DFT results

Task: estimate the r²SCAN+D3(BJ)-ATM result for C6H11NO2 (P-1) (+1.5% uniaxial strain along [010], other dimensions held) (remark: doubtful: a label or description may not fit the structure that was computed).
Answer: effective mass of electrons 2.36 m₀

Task: estimate the DFT-PBEsol result for Cu2SiSe3 (P2_1/c, no. 14).
Answer: effective mass of electrons 0.12 m₀